- Si(CH3)(OC(CF3)(CHC(CF3)(O))) adsorbed on Ir(111): optB88-vdW//rev-vdW-DF2 (remark: the same calculation in rev-vdW-DF2 missed its lab check) formation energy w.r.t. CH4(g), SiH4(g), H2O(g), HF(g) and H2(g) 5.92 eV
- CH3NHCH2 adsorbed on Ni(111): optB88-vdW//rev-vdW-DF2 (remark: the same calculation in rev-vdW-DF2 missed its lab check) formation energy (gas-phase references: CH4, NH3, H2) 1.26 eV
- C2 adsorbed on Si-terminated tetragonal WSi2(112): RPBE//rev-vdW-DF2 (remark: the same calculation in rev-vdW-DF2 missed its lab check) formation energy referenced to gas-phase CH4 and H2 4.61 eV
- interstitial O in amorphous Ga-Zn oxide (Ga:Zn = 1:5), at a site where it rests at charge 0 as a peroxide ion, with O bonded to Zn at 1.93 Å, Zn at 2.08 Å, and O bonded to Zn at 1.94 Å, Zn at 1.98 Å, Fermi level at the conduction band minimum, against ½O2: HSE06 (remark: a learned potential made the glass; not checked against measurements, and a related check on crystals missed; one site in one model; includes a lasting rearrangement of the glass) E_form, charge state -2 -1.53 eV
- cyclo-CCHCHCHCH_ads at the Ru(10-15) surface: RPBE//rev-vdW-DF2 (remark: the same calculation in rev-vdW-DF2 missed its lab check) formation energy referenced to gas-phase CH4 and H2 5.66 eV
- CH3CCHCCH adsorbed on Al/Ir-terminated IrAl(110): RPBE//rev-vdW-DF2 (remark: the same calculation in rev-vdW-DF2 missed its lab check) formation energy referenced to gas-phase CH4 and H2 6.65 eV
- a vacancy of Ta in amorphous Ta50N32O18, mean over sites: r²SCAN (remark: not checked against measurements; a learned potential made the glass; sites were chosen for an easy hop of the host's atom) ΔE_f relative to bulk tantalum 0.53 eV
- interstitial oxygen in amorphous indium gallium oxide (In:Ga = 3:1), at a site where it rests at charge 0 as a peroxide ion, with O bonded to In at 2.12 Å, In at 2.13 Å, In at 2.63 Å, and O bonded to In at 2.16 Å, In at 2.41 Å, In at 2.54 Å, Fermi level at the conduction band minimum, against ½O2: r²SCAN (remark: a learned potential made the glass; not checked against measurements, and a related check on crystals missed; a single hole may be bound too weakly; one site in one model) E_form, charge state -1 0.67 eV
- interstitial O near the a-HfO2/a-In3GaZn2O8 interface, 5.9 Å into the amorphous HfO2 from interface 1, bonded to 2 Hf + 1 O at charge +2, bonded to 3 Hf at charge -2, Fermi level at the VBM of amorphous In3GaZn2O8, against O2 molecules: HSE06 (remark: one site in one model; includes a wider rearrangement of the stack; the defect moves or rebonds away from this site; not converged with the cell's size; not checked against measurements) E_form(q = +2) 0.13 eV, E_form(q = -2) 3.61 eV
- CHCCHC/Rh(111): optB88-vdW//rev-vdW-DF2 (remark: the same calculation in rev-vdW-DF2 missed its lab check) formation energy referenced to gas-phase CH4 and H2 4.55 eV
- Ni(acac) adsorbed on Ni/Si-terminated NiSi(111), acac: acetylacetonate: RPBE//rev-vdW-DF2 (remark: the same calculation in rev-vdW-DF2 missed its lab check) E_f (vs. Ni(s), CH4(g), H2O(g), H2(g)) 5.03 eV
- interstitial N2 in amorphous In-Zn-O (In:Zn = 5:1), at a site beside a void where it rests at charge 0 as an N2 molecule, with N bonded to no metal, and N bonded to no metal, Fermi level at the conduction band minimum, against N2 gas: HISS (remark: a learned potential made the glass; not checked against measurements; without dispersion; one site in one model) E_form, charge state 0 1.45 eV
- interstitial F in amorphous In-Ga-Zn-O with an In:Ga:Zn atomic ratio of 4:1:1, at a site where it rests at charge -1 as a fluoride ion, with F bonded to Ga at 1.88 Å, In at 2.32 Å, Fermi level at the conduction band minimum, against ½F2: HSE06 (relaxed in HSE06) (remark: a learned potential made the glass; not checked against measurements; one site in one model) E_form, charge state -1 -2.62 eV
- CH2CHO/Cu(111): rev-vdW-DF2 (remark: this method missed its lab check) formation energy (gas-phase references: CH4, H2O, H2) 2.56 eV
- O vacancy near the interface of the (001) face of monoclinic HfO2 on amorphous SiO2, 0.5 Å into the monoclinic HfO2 from interface 2, at a site bonded to 2 Hf + 1 Si, Fermi level at the VBM of monoclinic HfO2, against O2 molecules: HSE06 (remark: one site in one model; includes a wider rearrangement of the stack; not checked against measurements) E_form(q = +2) -0.52 eV, E_form(q = +1) 2.68 eV
- SiN(CH3)2/Ti5Si3(0001) with mixed Si/Ti termination: optB88-vdW//rev-vdW-DF2 (remark: the same calculation in rev-vdW-DF2 missed its lab check; the program warned about an electronic state) reaction energy of formation from gaseous CH4, NH3, SiH4 and H2 0.07 eV